{"formula": "orthorhombic Sc2S3", "sg": "Fddd", "case": "substitutional Ga impurity at the Sc site (GaSc) (site 2 of 2), 1 in 16", "xc": "HSE", "ΔE_sub [eV]": 4.54}
{"formula": "(11-20) trigonal NaPdO6I surface", "sg": "P312", "case": "10.3 Å film", "xc": "r²SCAN", "ionization energy [eV]": 6.72}
{"formula": "tetragonal Sc4AuGa3", "sg": "P4/mmm", "xc": "r²SCAN", "a-axis length [Å]": 3.364, "unit-cell edge length c [Å]": 13.35}
{"formula": "double perovskite Cs2NaErCl6", "case": "substitutional Sc impurity at the Er site (ScEr), 1 in 4", "xc": "PBEsol+U", "net magnetic moment of the simulation cell (spin only) [μ_B]": 9.032, "max. atomic spin moment ms [μ_B]": 2.939}
{"formula": "(311) L12 CrPt3 surface", "case": "5.8 Å film", "xc": "GGA-PBEsol", "magnetization M [μB per atom]": 0.72}
{"formula": "gamma′-TaCo3", "case": "substitutional Ag impurity at the Co site (AgCo), 1 in 24", "xc": "BEEF-vdW", "average DOS within approximately ±0.4 eV of the Fermi level [states/eV per atom]": 1.083}
{"formula": "Ti2RhS4", "sg": "C2/m", "case": "(001) surface, 10.4 Å film", "xc": "GGA-PBEsol", "WF [eV]": 5.06}
{"formula": "KTe", "sg": "P63/mmc", "case": "(11-20) surface, 5.6 Å film", "xc": "HSE12", "calculated band-gap energy [eV]": 2.15}